First-principles data

[r2SCAN meta-GGA] MgSr3Ba4Ge4 in Pm, no. 6, fixed Ba4Sr3MgSi4 cell: computed energy band gap = 0.31 eV